Compound & Symmetry & Functional & Mean Pb–neighbor distance (2 nearest neighbors) [Å] \\
\hline
ordered PbS$_{0.5}$Se$_{0.25}$Te$_{0.25}$ & Pm & DFT (PBEsol) & 2.943 \\